DFT results

| Compound | Theory | Work of separation per unit area [J/m2] | Shortest film–substrate distance [Å] | CPD [eV] |
|---|---|---|---|---|
| orthorhombic Ir2Si(100)/fcc Pd(100) stack | r2SCAN+rVV10 | 4.26 | 2.42 | -0.65 |